{"compound": "Cd6S2SeTe3", "space_group": "P3m1", "system": "-1% uniaxial strain along [0001]", "method": "r2SCAN meta-GGA", "energy relative to the unstrained cell [meV/atom]": 0.642, "uniaxial stress, positive in tension [GPa]": -0.575}
{"compound": "spinel MgTi2O4", "system": "+2.4% uniaxial strain parallel to [111]", "method": "GFN1-xTB (tight binding)", "volume [Å³/atom]": 9.3}